Simulation summary

The neutral Ti vacancy (VTi) in rhombohedral ordered Zr$_{0.5}$Ti$_{0.5}$N [R$\bar{3}$m] (calculated in a cell of 32 atoms) was studied in DFT (PBEsol), where its average nearest-neighbor outward relaxation at the defect site equals 0.091 Å and its maximum displacement of a host atom from its unrelaxed position equals 0.103 Å. Within r2SCAN meta-GGA, tetragonal Al1 In2 Sb3 [I$\bar{4}$m2] is found to have a mean atomic volume of 33 Å^3/atom. Within PW91, the (10-10) surface of HfSi [P63/mmc] (15.9 Å film) is found to have a DOS within ~0.2 eV of E$_{F}$ of 0.264 states/eV per atom. A neutral Te antisite on the Bi site (TeBi) in a sheet of Bi1 Sb1 Te3 (calculated in a cell of 20 atoms) was studied in DFT (PBEsol) (remark: doubtful), where its WF equals 4.6 eV. Within DFT (PBEsol), Ni2GeSi [P21/m] is found to have a mean atomic volume of 12 Å^3/atom. Within DFT-LDA, the neutral S vacancy (VS) in hexagonal Mo1 S1 Se1 [P$\bar{6}$m2] (vs. pure elements, 24 atoms/cell) (remark: doubtful: it includes the strain energy of another functional's geometry) is found to have an E$_{form}$ of 3.7 eV. When the (111) surface of Cu (Fm-3m) is measured, the work function is 4.76 eV ((111) face, photoelectric). Within PBE+D3, the (111) face of Cu (film thickness 16.8 Å) is found to have a WF of 4.8 eV. InGa3N2As2 [Pm] was studied in DFT (PBEsol), where its computed band gap equals 0.0 eV. Within rigid-ion Morse (force field), Ba2TiSnO6 [P4mm] (remark: doubtful) is found to have a mean atomic volume of 13 Å^3/atom. Within MACE-MPA-0 (machine-learned potential), orthorhombic Pt2 Y1 Zr1 [Amm2] is found to have an E$_{form}$ of -1.1 eV per atom. Si3Ge2Sn [P3m1] was studied in PET-OMat-S (machine-learned potential) (remark: without LO-TO splitting), where its top zone-centre optical mode equals 453 cm⁻¹. The (11$\bar{2}$0) face of hexagonal N3 Ta1 W2 [P$\bar{6}$m2] (film thickness 4.4 Å) was studied in rev-vdW-DF2, where its WF equals 4.4 eV. rhombohedral Al1 Ga1 O3 [R$\bar{3}$] was studied in SevenNet-0 (machine-learned potential), where its mean atomic volume equals 9 Å^3/atom. Within PET-OMat-S (machine-learned potential), Nb2W3C2N3 [P3m1] is found to have an elastic modulus C$_{44}$ of 169.5 GPa and a ν (Hill average) of 0.255. Within DFT (PBE), the neutral Ta vacancy (VTa) in orthorhombic Ag1 Al3 Ta1 Ti1 [Amm2] (calculated in a cell of 36 atoms) is found to have a DOS within ~0.4 eV of E$_{F}$ of 0.525 states/eV per atom. The (001) face of monoclinic Ba1 Hf1 La2 O6 [P2$_{1}$/c] (film thickness 8.7 Å) was studied in WC (remark: doubtful: it includes the strain energy of another functional's geometry), where its specific surface energy equals 1.1 J/m2.